G₀W₀@r2SCAN, with spin-orbit coupling where it matters, at 300 K run on As2S3 (P2_1/c), start: r²SCAN, carriers: holes finished: density-of-states mass of the holes by G0W0 = 1.77 mₑ
G₀W₀@r2SCAN, with spin-orbit coupling where it matters, at 300 K run on Tl2HfSe3 (P21/m), start: r²SCAN, carriers: holes finished: density-of-states mass of the holes by G0W0 = 0.44 mₑ